formula & symmetry & functional & result \\
\hline
tetragonal Tl5ICl8 & No. 82 & r²SCAN+rVV10 & dNN(I–Cl) 2.53 Å; dNN(Tl–Cl) 2.94 Å \\
tetragonal Mg2K2SbP & No. 99 & r²SCAN+rVV10 & in-plane electron effective mass m*ab 0.28 m0; electron effective mass along c 0.27 m0 \\